* tetragonal PbTiO3, Ag-on-Pb substitution: r²SCAN Ag–O nearest-neighbour bond length for charge +1 1.98 Å, Δr(Ag) from the lattice site, q = +1 1.26 Å, Ag–O nearest-neighbour bond length for charge 0 2.19 Å, Δr(Ag) from the lattice site, q = 0 0.62 Å